Calculated properties

HSE06 predicts that a barium substitutional on hafnium neighboring a tantalum substitutional on hafnium (Ba_{Hf}–Ta_{Hf}) in monoclinic HfO₂ (charge 0, spin 1/2, about C1 symmetry, nucleus: Ta with 7 O at 1.85 to 2.24 Å, part of the defect, 4.68 Å from the atom with the most spin) (remark: transition-metal guests' couplings missed their lab check; this charge is never the stable one; the isotropic part lacks core polarization; in a test radical the isotropic part was over 25% off the all-electron value) has a dipolar hyperfine coupling constant of ¹⁸¹Ta (T in A∥ = a_iso + 2T) of 0.10 MHz. harmonic transition-state theory on rev-vdW-DF2 gives CH₃CH₂I* dissociation into CH₃CHI* + H* on the Ir(111) surface at an acac coverage of 3.1 nm⁻² (1.61 nm² cell, acac: acetylacetonate) (remark: this method missed its lab check on clean surfaces' barriers; the layer rearranges into a higher form than its reference, and a lower one may exist; the layer rearranges into a lower form than its reference; the layer has a lower arrangement that the search missed; the search may have missed a lower arrangement of the layer) a log10 kb (s⁻¹ per site, unit coverages) at 300 °C of 1.8. rev-vdW-DF2 gives MoOCl₄ adsorbed on Si-terminated Mo₃Si(110) precovered with 17.7 Mo per nm² (periodic surface cell of 1.35 square nanometres) (remark: an adsorbed state may be short-lived; it may split as it lands) a net QTAIM charge on the adsorbate of -2.22 e, a change in surface work function after adsorption of 0.87 eV and a highest harmonic vibrational frequency of the adsorbate of 491 cm-1. ωB97X-D3(BJ) gives the vapor-phase conversion of NiCl₂ and SiH₂I₂ into NiClI and SiH₂ClI by exchange of ligands a newly formed Ni–I bond distance in product 1 of 2.37 Å, a Mayer bond order of the new Ni-I bond in the first product of 1.31, a q_Ni (Hirshfeld, product 1) of 0.34 e, a d(Si–Cl) of the new bond in the second product of 2.04 Å, a Mayer bond order between the newly bonded Si and Cl atoms in the second product of 1.18 and a net charge on Si in the second product from Hirshfeld population analysis of 0.30 e.